DFT results

Task: estimate the PBEsol on HSE06 geometries result for a Sn–Li defect pair (SnGa–LiGa) in β-Ga2O3 (charge +1, spin 1, on the Ga site with 4 O at a mean 1.84 Å and the Ga site with 6 O at a mean 2.00 Å, about Cs symmetry, nucleus: Ga with 6 O at 1.93 to 2.07 Å, 2.01 Å from the atom with the most spin, mean of 2 alike) (remark: the isotropic part lacks core polarization).
Answer: isotropic ⁶⁹Ga hyperfine coupling a -28.5 MHz and axial ⁶⁹Ga hyperfine coupling b (A∥ = a + 2b) -0.31 MHz

Q: What does DFT-r2SCAN give for Si-doped MgZnO2 (Pmc2₁) with 3.12% of the Mg sites replaced by Si (6.6×10²⁰ cm⁻³) (ordered alloy, periodically repeated neutral dopants, lattice constants fixed at the undoped r2SCAN values, no SOC) (remark: not checked against measurements)?
A: The dopant scattering potential for electrons (rms matrix element times cell volume, between states 0.56 Å⁻¹ apart and 0.78 eV from the band edge) is 100 eV Å³.

Q: What does r2SCAN+rVV10 give for the ligand transfer F* + TiCl4 → Cl* + TiFCl3, which hands Cl to the added Al atom (originally bonded to 5 F; already with 2 Cl in place of as many F) on α-AlF3(01-12) with one added AlF3 unit (1.92 nm² cell) (remark: this method missed its lab check on barriers; a higher saddle may lie on the way; a lower path may exist; other bonds change too; the barrier may be largely the molecule's release from another site)?
A: The activation barrier (from the adsorbed state) is 0.87 eV, the transition-state energy (relative to the separated reactants) is -0.81 eV and the reverse barrier (from the adsorbed products) is 0.42 eV.

Task: estimate the harmonic transition-state theory on optB88-vdW//rev-vdW-DF2 result for CH2CHCHCH2* → CH2CHCHCH* + H* on Rh(100) (remark: the same calculation in rev-vdW-DF2 missed its lab check on barriers).
Answer: log10 of the forward rate constant in s⁻¹ (200 °C) 7.5, log10 of the forward rate constant in s⁻¹ (300 °C) 8.4, log10 of the forward rate constant in s⁻¹ (400 °C) 9.1, log10 of the backward rate constant in s⁻¹ (300 °C, per site at unit coverages) 8.2 and log10 of the reaction probability per collision from the gas (300 °C) 0.0

Q: What does DFT-r2SCAN give for Fe on the Zn site (FeZn) in MgZnO2 (Pmc2_1) (atomically ordered alloy)?
A: The Bader charge of the Fe atom (defect charge +1) is 1.75 e and the Bader charge of the Fe atom (defect charge 0) is 1.33 e.

Task: estimate the HISS result for an O vacancy near the interface of amorphous Al2O3 on monolayer WSe2 (1.7 Å into the amorphous Al2O3 from interface 1, total charge +2, reaction: H in the O vacancy + H on a nearby anion → the vacancy + H2) (remark: one path at one site in one model; the vacancy has moved by the end; may include a change elsewhere in the stack; a higher saddle may be missing; more than one step, with one saddle converged; not checked against measurements).
Answer: reverse barrier 2.26 eV

Task: estimate the DFT-r2SCAN result for an O atom (neighbours Ga at 1.89 Å (which has 5 O), Zn at 1.95 Å (4 O), Zn at 2.12 Å (4 O), Ga at 2.17 Å (4 O); 2.84 Å from the defect) at an O vacancy with one H 2.4 Å away (charge 0; as H on metal; the missing O was bonded to 1 Ga and 2 Zn; the metals nearest to the vacant site are Zn at 1.6 Å, Ga at 1.8 Å, Ga at 2.7 Å, Zn at 2.9 Å and Zn at 3.4 Å) in a-InGaZnO (In:Ga:Zn = 1:3:6) (remark: not checked against measurements; a learned potential made the glass; this form is never the stable one in HSE06).
Answer: isotropic ¹⁷O hyperfine coupling -60.0 MHz, principal ¹⁷O hyperfine value (smallest in size) -46.8 MHz, principal ¹⁷O hyperfine value (middle in size) -47.4 MHz and principal ¹⁷O hyperfine value (largest in size) -85.9 MHz

Task: estimate the DFT-HSE06 result for a vacancy–Y defect pair (VO–YZr) in HfZrO4 (Pc) (polar orthorhombic polymorph, (001) planes occupied alternately by hafnium and zirconium, net charge +2, electron spin 1/2, at the oxygen position averaging 2.11 Å from 1 Hf and 2 Zr, symmetry close to C1).
Answer: net spin on all the Hf atoms -0.03 electrons, net spin on all the O atoms 1.04 electrons, net spin on all the Y atoms 0.00 electrons and net spin on all the Zr atoms -0.01 electrons

Task: estimate the RPBE on r2SCAN+rVV10 geometries result for a shorted capacitor of wurtzite Al0.86B0.14N (0001) between N-ended WN(0001) electrodes (8 cation planes thick, ordered alloy with zigzag chains of the rarer cation, NiAs-type WN strained to fit the film, abrupt single-domain model) (remark: the same calculation in HSE06 missed its lab check; the electrode is strained by up to 5.5%; an electrode reconstructed).
Answer: electron barrier (interface that the polarization points away from) 3.75 eV, electron barrier (interface that the polarization points toward) 4.20 eV, hole barrier (interface that the polarization points away from) 0.83 eV and hole barrier (interface that the polarization points toward) 0.38 eV

Q: What does DFT (LDA) give for a bilayer of GaSe-type Ga2SSe (S-Ga-Ga-Se from the bottom) on GaS in AbbA CbbC stacking (stacking notation starts at the bottom, capitals mark anions, common in-plane lattice imposed on the layers) (remark: not checked against measurements)?
A: The energy relative to AbbA BaaB stacking is 0.92 meV per unit cell, the interlayer spacing between the facing atomic planes is 2.965 Å, the electrostatic potential step (vacuum above minus below) is 209.5 mV, the interlayer shear mode of rigid layers is 17.0 cm-1 and the interlayer breathing mode of rigid layers is 26.6 cm-1.

Q: What does HSE06 on r2SCAN geometries give for an O atom (bonded to 3 In and 1 Zn; 2.94 Å from the defect) at interstitial H (charge -1; as H on metal; nearest metals Zn at 1.7 Å, Zn at 1.7 Å, Zn at 2.6 Å, Zn at 2.7 Å and Zn at 3.0 Å) in a-InGaZnO (In:Ga:Zn = 2:1:3) (remark: such values missed their lab check; a learned potential made the glass; usually not the lowest form at this charge; includes a lasting rearrangement of the glass)?
A: The quadrupole coupling C_Q of ¹⁷O is -1.67 MHz.

Task: estimate the r2SCAN ΔSCF result for a Zn atom (neighbours O at 1.91, 1.94 and 2.03 Å; H at 1.65 Å; nearest metal Zn at 2.86 Å; 1.65 Å from the defect) at interstitial H (charge -1; as H on metal; nearest metals Zn at 1.7 Å, Zn at 1.7 Å, Zn at 2.1 Å, Zn at 2.6 Å and In at 3.1 Å) in a-InZnO (In:Zn = 1:5) (remark: not checked against measurements; a learned potential made the glass; usually not the lowest form at this charge; without the cell's charged background, about 0.2 eV higher per unit of positive charge).
Answer: core-level Zn 2p binding-energy shift (relative to its element's mean in the defect-free film) -0.09 eV

Q: What does DFT-r2SCAN give for an O vacancy near the interface of SiO2 on 4H-SiC(1-100) (1.3 Å into the amorphous SiO2 from interface 1, at a site bonded to 2 Si) (remark: one site in one model; one charge is only metastable; its rebonding leaves an atom further out short of a bond; not converged with the cell's size; the same calculation in HSE06 missed its lab check)?
A: The transition level above valence band of 4H-SiC (+2/0) is -0.61 eV.

Task: estimate the ωB97M-V/SMD//B3LYP-D4 result for the breaking of the Si-O bond in a cluster model of SiO2, SiF3-OSi(OH)3, on reaction with OH⁻ in the aqueous phase (no added explicit waters, c(etchant) = 1 mol dm⁻³, via an associative pathway) (remark: this method missed its lab check; the change with temperature is unreliable; with so few waters the barrier may be far off).
Answer: Gibbs energy barrier at 80 °C (largest rise from the reactants or any minimum reached first) 86.4 kJ/mol and log10 of the Eyring rate per bond in s⁻¹ (80 °C, 1 mol/L of etchant) 0.1

Task: estimate the RPBE//rev-vdW-DF2 result for the reaction Cu(acac)* → Cu* + acac* on Al/Cu-terminated η2-CuAl(001) (axes b < c < a) (acac: acetylacetonate) (remark: this method puts whole depositions too far uphill).
Answer: reaction energy (each species adsorbed separately) -0.35 eV

Task: estimate the RPBE ΔSCF on r2SCAN+rVV10 geometries result for a Co atom (in C11H10Co2O5; bonded to 4 C and Co, and to 2 W of the surface) of the adsorbed product of the step CCTBA → CO* + C11H10Co2O5* (CCTBA dissociates at its Co-C bond) on pristine W(110) (θ = 0.88 nm⁻²) (remark: not checked against measurements; the product may have lower forms; less sure for a transition metal in a compound).
Answer: core-level Co 2p3/2 binding-energy shift (relative to Co bonded to 5 C and Co in gaseous CCTBA, after adding the adsorbate-free surface's work function) -3.12 eV

Task: estimate the DFT-HSE06 result for a N–Ca defect pair (NO–CaLa) in rhombohedral LaAlO3 (R-3c) (most stable geometry for each charge state) (remark: rough, as the host's stress is far from linear; depends on the cell's size; not checked against measurements).
Answer: lowest principal value of the elastic dipole (positive if it expands the crystal) (charge +4, Fermi level at the valence band top) -1.0 eV, middle principal value of the elastic dipole (positive if it expands the crystal) (charge +4, Fermi level at the valence band top) 20.8 eV and highest principal value of the elastic dipole (positive if it expands the crystal) (charge +4, Fermi level at the valence band top) 30.4 eV

Q: What does DFT-HSE06 give for a Ca–B defect pair (CaAl–BAl) in w-AlN (charge +1, spin 1, about C1 symmetry, nucleus: Al with 4 N at 1.83 to 1.91 Å, 1.91 Å from the atom with the most spin)?
A: The quadrupole coupling eQVzz/h of ²⁷Al is 6.62 MHz, the field-gradient asymmetry η is 0.17, the net spin on the atom (in its Voronoi cell) is -0.001 electrons, the net s spin on the atom (in its PAW sphere) is -0.003 electrons, the net p spin on the atom (in its PAW sphere) is -0.005 electrons and the net d spin on the atom (in its PAW sphere) is 0.004 electrons.

Task: estimate the HISS result for In_Hf near the a-HfO2/a-InGa3Zn2O8 interface (site in the amorphous HfO2 film, 5.7 Å off interface 1, CN = 7 (O)) (remark: one site in one model; involves a charge at which the stack's own anions bond to each other; the same calculation in HSE06 missed its lab check).
Answer: effective correlation energy U (charge 0) -1.18 eV

Q: What does LAK on r2SCAN geometries give for an O atom (bonded to 2 Ga and 2 Zn; 3.11 Å from the defect) at interstitial H (charge -1; as H on metal; nearest metals Zn at 1.7 Å, Zn at 1.7 Å, Ga at 3.1 Å, Ga at 3.2 Å and Ga at 3.4 Å) in a-GaZnO (Ga:Zn = 1:1) (remark: such values missed their lab check; a learned potential made the glass; usually not the lowest form at this charge)?
A: The quadrupole coupling C_Q of ¹⁷O is 3.34 MHz.

Task: estimate the DFT-PBEsol result for CaNiIn4 (Cmcm) (remark: not checked against measurements).
Answer: electron-phonon coupling constant λ 0.294, transport electron-phonon coupling constant λ_tr (along a) 0.280, transport electron-phonon coupling constant λ_tr (along b) 0.301, transport electron-phonon coupling constant λ_tr (along c) 0.300 and logarithmic average phonon energy ω_log 10.7 meV

Task: estimate the DFT-r2SCAN result for a Ta–Cl defect pair (TaMo–ClS) in 2H-MoS2 (P6_3/mmc) (polytype 2H, measured unit-cell dimensions, charge q = 0) (remark: such values missed their lab check, which had only other elements).
Answer: initial-state S 2p binding-energy shift from the perfect crystal (one atom 2.5 Å from the defect's centre) -0.20 eV, initial-state S 2p binding-energy shift from the perfect crystal (mean over 2 atoms 2.6 Å from the defect's centre) -0.28 eV, initial-state Mo 3d binding-energy shift from the perfect crystal (mean over 2 atoms 2.6 Å from the defect's centre) 0.12 eV, initial-state S 2p binding-energy shift from the perfect crystal (mean over 2 atoms 3.4 Å from the defect's centre, the lower in value of 2 sorts there) -0.27 eV, initial-state S 2p binding-energy shift from the perfect crystal (one atom 3.4 Å from the defect's centre, the higher in value of 2 sorts there) 0.04 eV and initial-state Mo 3d binding-energy shift from the perfect crystal (mean over 2 atoms 3.4 Å from the defect's centre) -0.09 eV

Q: What does HSE06 on r2SCAN geometries give for GaP (F-43m) with Zn on 3.12% of the Ga sites (7.7×10²⁰ cm⁻³) (periodic array of neutral dopants, at the undoped r2SCAN lattice, no spin-orbit coupling) (remark: not checked against measurements)?
A: The dopant scattering potential for holes (rms matrix element times cell volume, between states 0.58 Å⁻¹ apart and 0.27 eV from the band edge) is 47 eV Å³.

Task: estimate the DFT-PBEsol result for the band of the rock of CH3 bonded to N (mixed with the antisymmetric N-C stretch of CH3 bonded to N; the lower in wavenumber of 2 such; 3 modes per cell) at the reacting site after the step SiMe3(NMe2) → SiMe3* + NMe2* on m-HfO2(-111) surface without adsorbates (1.3 nm² supercell) (remark: such values missed their lab check in r2SCAN+rVV10; the product may have lower forms).
Answer: harmonic wavenumber (intensity-weighted mean) 1097 cm-1

Q: What does PBE0-D3(BJ)/SMD//B3LYP-D4 with 12 explicit outer waters give for the aqueous [CuF3(H2O)3]⁰/⁻ redox couple (remark: the method's mean absolute error on like measurements is 0.19 V)?
A: The standard reduction potential vs SHE is 2.75 V.

Task: estimate the r2SCAN+rVV10 result for the band of the O-H stretch of OH bonded to two Al (one mode per cell) at the reacting site after the step O-H* + O-Hf(OH)3* → (O)2Hf(OH)2* + H2O (earlier: HfCl4 binds at O-H and loses Cl as HCl, then H2O replaces the grafted group's Cl with OH, releasing HCl (three times)) on OH-terminated α-Al2O3(0001) with 15.3 bridging OH nm⁻² (1.4 nm² supercell) (remark: the product may have lower forms).
Answer: mean length of the stretching bonds 0.962 Å and Cartesian force constant between the bond's two atoms (along the bond) 49.0 eV/Å²

Q: What does transition-state theory on r2SCAN+rVV10 give for the reaction Al(CH3)3(g) + H* → Al(CH3)2* + CH4(g) (exchange with a surface group; the two bonds swap partners) at a surface Si atom on hydrogen-terminated 4H-SiC(11-20) surface (1.07 nm² surface cell) (remark: not checked against measurements)?
A: The log10 of the rate of crossing the barrier in s⁻¹ (from the gas at 1 Torr, per free site, 1100 °C) is -2.8, the log10 of the rate of crossing the barrier in s⁻¹ (from the gas at 1 Torr, per free site, 1350 °C) is -2.1, the log10 of the rate of crossing the barrier in s⁻¹ (from the gas at 1 Torr, per free site, 1600 °C) is -1.6, the log10 of the rate constant of crossing the barrier in s⁻¹ (from the adsorbed state, 1100 °C) is 6.4, the log10 of the rate constant of crossing the barrier in s⁻¹ (from the adsorbed state, 1350 °C) is 7.3 and the log10 of the rate constant of crossing the barrier in s⁻¹ (from the adsorbed state, 1600 °C) is 8.0.

Task: estimate the rev-vdW-DF2 on r2SCAN+rVV10 geometries result for one O atom on free-standing graphene with a 55-77 Stone-Wales defect (remark: r2SCAN+rVV10 missed the one such barrier measured; bonds of the sheet break open; partly strain, at r2SCAN+rVV10's lattice constant).
Answer: energy relative to the free atom (at the transition state for passing through) -1.47 eV, energy relative to ½ O2 (at the transition state for passing through) 1.60 eV and energy relative to an adatom on the pristine sheet (at the transition state for passing through) 0.71 eV

Task: estimate the r2SCAN+rVV10 result for the band of the C-H stretch of CH2 bonded to C and Ir (the lower in wavenumber of 2 such; one mode per cell) at the reacting site after the step ZnEt* → Zn* + Et* (earlier: ZnEt2 dissociates at its bond to Et) on bare Ir(111) surface (1.0 nm² supercell) (remark: such values missed their lab check in r2SCAN+rVV10; noisy force constants; the product may have lower forms).
Answer: harmonic wavenumber 2923 cm-1, anharmonic wavenumber (Morse estimate) 2769 cm-1 and harmonic wavenumber with D in place of H 2130 cm-1

Q: What does DFT-HSE06 give for silicon substituted for carbon near the interface of Al2O3 with the (0001) face of 4H-SiC (0.5 Å into the 4H-SiC from interface 2, the C face, (000-1), of 4H-SiC against Al2O3, at a site bonded to 1 O + 3 Si, Fermi level at the VBM of 4H-SiC, against Si and graphite) (remark: one site in one model; not converged with the cell's size; not checked against measurements)?
A: The formation energy (charge +1) is 0.39 eV.

Task: estimate the transition-state theory on RPBE with r2SCAN+rVV10's prefactor result for one adsorbed Ir atom on an Nb(110) substrate (remark: the same calculation in r2SCAN+rVV10 missed its lab check on barriers).
Answer: rate per path of hopping in the easiest direction (25 °C) 140 s⁻¹, rate per path of hopping in the easiest direction (100 °C) 13000 s⁻¹, rate per path of hopping in the easiest direction (250 °C) 2.4e+06 s⁻¹ and rate per path of hopping in the easiest direction (400 °C) 4.3e+07 s⁻¹

Task: estimate the r2SCAN+rVV10 result for the reaction Si-O + HCl → Si-Cl + H-O of one molecule with one Si-O bond in low-density a-SiO2 (for one representative 1.63 Å Si–O bond, attacked Si coordinated by 4 O, leaving O by 2 Si, Si–O–Si angle 127°) (remark: this method missed its lab check on reaction energies; the glass is a bond-switching model).
Answer: free energy of reaction (each gas at 1 bar, 25 °C) 1.65 eV, free energy of reaction (each gas at 1 bar, 400 °C) 2.20 eV and free energy of reaction (each gas at 1 bar, 900 °C) 2.89 eV